Within HSE06 with a spin-orbit shift, PbI2 on Sb2Te3 is found to have a calculated band gap of the bottom layer of 0.718 eV and a calculated band gap of the top layer of 2.450 eV.

Within r²SCAN+SOC, SrCo2GeAs [I4mm, no. 107] is found to have a magnetocrystalline anisotropy energy per unit volume of 0.47 MJ/m³ and a magnetic anisotropy energy (MAE) of 0.13 meV per magnetic atom.